ferroelectric orthorhombic ZrO2, Na_Zr defect, chemical potentials referenced to the elemental phases by HSE (remark: a hybrid suits this metal reservoir poorly; not checked against measurements) -> formation energy with Fermi level at valence band top (charge +1) 9.96 eV
galena (PbS) [Fm-3m, #225], Mn_i defect, optimal growth conditions for doping, Mn at -0.99 eV on a chemical-potential scale where the pure element is 0 by r²SCAN+rVV10 with HSE06 band edges (remark: a lower state may be missing; not checked against measurements) -> formation energy with Fermi level at valence band top (charge +2) 0.26 eV, formation energy with Fermi level in mid gap 1.06 eV
rhombohedral BaTiO3, B_O defect, chemical potentials referenced to the elemental phases by HSE (remark: not checked against measurements) -> formation energy with Fermi level at valence band top (charge +4) -6.69 eV
orthorhombic Sb2Se3 [Pnma], interstitial As, in the growth that favours it most, with chemical potentials relative to the elements of 0 eV for As by r²SCAN+rVV10 with HSE06 band edges (remark: a lower state may be missing; not checked against measurements) -> formation energy with Fermi level at valence band top (charge -3) 4.69 eV, formation energy with Fermi level in mid gap 1.27 eV
cubic InAl3As4 [P-43m, #215], Pt_Al defect, ordered alloy, under the most favorable growth conditions for the defect, Δμ_Pt = -1.24 eV and Δμ_Al = -0.98 eV relative to the elemental phases by r²SCAN with HSE06 band edges (remark: not checked against measurements) -> formation energy with Fermi level at valence band top (charge +3) 2.79 eV, formation energy with Fermi level at valence band top (charge +2) 2.30 eV, formation energy with Fermi level at valence band top (charge +1) 2.15 eV, formation energy with Fermi level at valence band top (charge -1) 3.77 eV, formation energy with Fermi level at valence band top (charge -2) 5.51 eV, formation energy with Fermi level at valence band top (charge -3) 7.80 eV
HfO2 [Pca21], interstitial Fe, in the growth that favours it most, with chemical potentials relative to the elements of 0 eV for Fe by r²SCAN with HSE06 band edges (remark: a lower state may be missing; the defect may not keep this charge in a larger cell; an unsure finite-size correction; not checked against measurements) -> formation energy with Fermi level at valence band top (charge +6) -6.18 eV
rutile TiO2 [P4_2/mnm, #136], Al_Ti defect, chemical potentials referenced to the elemental phases by HSE (remark: a hybrid suits this metal reservoir poorly; not checked against measurements) -> formation energy with Fermi level at valence band top (charge +1) 2.42 eV
zinc blende GeSi, Pd_Si defect, under the most favourable growth conditions for the dopant, Δμ_Pd = -1.02 eV and Δμ_Si = 0 eV relative to the elemental phases by r²SCAN with HSE06 band edges (remark: not checked against measurements) -> formation energy with Fermi level at valence band top (charge +2) 2.25 eV, formation energy with Fermi level at valence band top (charge +1) 1.92 eV
cubic Dy2O3 [Ia-3, #206], Mg_Dy defect, 8a site, 6-fold coordinated by O, average neighbour distance 2.28 Å, at the chemical potentials giving the lowest formation energy, μ_Mg = -4.85 eV and μ_Dy = -7.83 eV referenced to the elements by r²SCAN with HSE06 band edges (remark: the guest's 4f shell is frozen; not checked against measurements) -> formation energy with Fermi level at valence band top (charge +3) 1.01 eV, formation energy with Fermi level in mid gap 0.86 eV
YAl3N4 [Cm], Re on Y's site, an ordered alloy, in the growth that favours it most, with chemical potentials relative to the elements of 0 eV for Re and -2.89 eV for Y by r²SCAN with HSE06 band edges (remark: the host itself is unstable; the chemical potentials are unsure; not checked against measurements) -> formation energy with Fermi level at valence band top (charge +2) -3.18 eV, formation energy with Fermi level at valence band top (charge +1) -1.21 eV, formation energy with Fermi level at valence band top (charge 0) 1.60 eV, formation energy with Fermi level at valence band top (charge -1) 5.35 eV, formation energy with Fermi level at valence band top (charge -2) 8.62 eV, formation energy with Fermi level in mid gap 0.53 eV
cubic Ga3AlP4 [P-43m, #215], Mo_Ga defect, ordered alloy, under the most favorable growth conditions for the defect, Δμ_Mo = -0.47 eV and Δμ_Ga = -0.1 eV relative to the elemental phases by r²SCAN with HSE06 band edges (remark: not checked against measurements) -> formation energy with Fermi level at valence band top (charge +2) 2.15 eV, formation energy with Fermi level at valence band top (charge +1) 1.77 eV, formation energy with Fermi level at valence band top (charge 0) 2.86 eV, formation energy with Fermi level at valence band top (charge -1) 4.55 eV, formation energy with Fermi level at valence band top (charge -2) 7.16 eV, formation energy with Fermi level at valence band top (charge -3) 10.10 eV
GaAlSb2 [P-4m2], Ti on Ga's site, an ordered alloy, in the growth that favours it most, with chemical potentials relative to the elements of -1.04 eV for Ti and -0.25 eV for Ga by r²SCAN+rVV10 with HSE06 band edges (remark: not checked against measurements) -> formation energy with Fermi level at valence band top (charge +1) 1.39 eV, formation energy with Fermi level at valence band top (charge 0) 1.68 eV, formation energy with Fermi level at valence band top (charge -1) 2.53 eV, formation energy with Fermi level in mid gap 1.68 eV